Calculated properties

Calculations on Co$_3$Ge$_2$SeS (space group R3m) with PET-OMat-S (machine-learned potential) (remark: doubtful: the cell and its end members may not have kept one structure) yield a mixing enthalpy with respect to R$\bar{3}$m Co$_3$Ge$_2$Se$_2$ and R$\bar{3}$m Co$_3$Ge$_2$S$_2$ of -0.631 meV per atom.